Calculated properties

Task: estimate the r2SCAN result for interstitial oxygen at an asymmetric grain boundary in bcc molybdenum (Σ23, 40.5°, (5 -14 3)∥(-5 -13 6)) (rank 54 among 86 sites, lowest MLIP energy first, solute density 0.66 nm⁻²).
Answer: minimum O-Mo distance 2.07 Å, net atomic charge of the O solute from Bader analysis -1.25 e and V_Voronoi(O solute) 10.9 Å³